Compound, Case, Theory, Remark, ν̃_harm [cm⁻¹], ν̃_harm with H replaced by ²H [cm⁻¹]
"SiO₂(101) (α-cristobalite, 4.9 single silanols/nm²)", "band of the O-H stretch of hydrogen-bonded OH bonded to Si (the highest in wavenumber of 3 such; one mode per cell) at the reacting site after the step O-H* + Si(nPr)(OMe)3 → O-Si(OMe)3* + C3H8, 1.6 nm² supercell", r²SCAN+rVV10, such values missed their lab check in r2SCAN+rVV10; the product may have lower forms, 3620, 2637